We ran r²SCAN+rVV10 on TlCuTiS3 (Cmcm) and found that its magnetization M is 0.00 μB/atom.
We ran hybrid DFT (HSE06) on N<sub>3</sub>ScY<sub>2</sub> (No. 164) and found that its magnetization M is 0.00 μB/atom.
We ran r²SCAN+U on Cu8Fe2O5(PO4)4 (C2) and found that its magnetization M is 0.00 μB/atom.
When Ba<sub>4</sub>InO (No. 63) is calculated with vdW-DF-cx (remark: the magnetic order is undecided), the magnetization M is 0.18 μB/atom.
When B<sub>2</sub>Fe<sub>3</sub> (No. 127) is calculated with DFT (r2SCAN), the magnetization M is 1.44 μB/atom.
When MnAl2O4 spinel (Fd-3m) is calculated with DFT (r2SCAN), the magnetization M is 0.00 μB/atom.
We ran r²SCAN+rVV10 on Au<sub>2</sub>Ga<sub>2</sub>Mg (No. 164) and found that its magnetization M is 0.00 μB/atom.
We ran DFT (r2SCAN) on La<sub>3</sub>Pd<sub>12</sub>Zr (No. 123) and found that its magnetization M is 0.00 μB/atom.
When Co<sub>4</sub>SiTc<sub>3</sub> (No. 139) is calculated with DFT (r2SCAN), the magnetization M is 0.00 μB/atom.
We ran r²SCAN+rVV10 on BeCd<sub>3</sub>Se<sub>4</sub> (No. 121) and found that its magnetization M is 0.00 μB/atom.
When Ag<sub>5</sub>Cd<sub>5</sub>Sr<sub>2</sub> (No. 65) is calculated with DFT (r2SCAN), the magnetization M is 0.00 μB/atom.
When Zn5Se4S (R3m) is calculated with DFT (r2SCAN), the magnetization M is 0.00 μB/atom.